Calculated properties

DFT-r2SCAN predicts that CaGaIrO₆ in P3̄1c (300 K) has a cutoff frequency for 50% of the phonon heat transport of 57 cm^-1 and a cutoff frequency for 90% of the phonon heat transport of 130 cm^-1.
DFT-r2SCAN predicts that ScP₃O₉ (scandium metaphosphate) in Cc has a maximum phonon frequency of 1336 cm^-1, a highest longitudinal-optic mode frequency at the Brillouin zone centre of 1336 cm^-1, a centroid of the phonon DOS of 537 cm^-1, a Debye temperature from the mean lattice vibrational frequency of 1030 K, a width of the widest forbidden frequency range between phonon bands of 168 cm^-1 and a phonon zero-point energy EZP of 99.8 meV atom⁻¹.
HSE06 + spin-orbit coupling predicts that p-type conduction in MgP₂ in P4₃2₁2 has a Seebeck coefficient at 300 K and a carrier concentration of 1e+18 cm⁻³ of 645 uV/K, a Seebeck coefficient at 300 K and a carrier concentration of 1e+19 cm⁻³ of 448 uV/K, a Seebeck coefficient at 300 K and a carrier concentration of 1e+20 cm⁻³ of 257 uV/K and a Seebeck coefficient at 300 K and a carrier concentration of 1e+21 cm⁻³ of 97 uV/K.
DFT-r2SCAN predicts that Nb2Ru3Sn2 in R3m has an avg. on-site spring constant k of Nb of 188 N/m, an avg. on-site spring constant k of Ru of 216 N/m and an avg. on-site spring constant k of Sn of 199 N/m.